Computed values

When PbSi5C3Ge3 (P3m1, No. 156) is calculated with r2SCAN, the volume per atom is 16.0 Å3/atom.

We ran rVV10 on C16H11IO (P1, No. 1) and found that its volume per atom is 10.8 Å3/atom.